Formula & Space group & Theory & Calculated difference between the direct and fundamental G0W0 band gaps without excitonic effects [eV] \\
\hline
InGaAl2O6 & C2/c & G0W0@r2SCAN & 0.00 \\